{"compound": "rearranged form of bare β-Ga2O3(010), then modified (O replaced by 2 F: 0.7 per nm²)", "system": "recoil ejection of GaF from the surface, kick along the outward normal to the group GaF as a whole with ligands that it shared with its neighbours, which has 3 Ga-O and 1 F-Ga bonds to the surface and whose Ga lies 0.53 Å below the highest atom, 1.37 nm² cell at 0 K, one trajectory after a recoil of 16.23 eV", "method": "r2SCAN molecular dynamics", "GaF height at 87.95 fs relative to its initial position [Å]": 3.51, "GaF height at 106.66 fs relative to its initial position [Å]": 4.03, "GaF height at 123.94 fs relative to its initial position [Å]": 4.51}